Cu2ThSb2 in P-3m1 / PBEsol / ΔEf -0.4 eV per atom
Nb2VAu in Ama2 / SevenNet-0 (machine-learned potential) / ΔEf 0.0 eV per atom
ZrAuLi in I4mm / r2SCAN / ΔEf -0.3 eV per atom
KNaMg2P2 in P4mm / PET-MAD-S 1.6+D3(BJ) (machine-learned potential) / ΔEf -0.8 eV per atom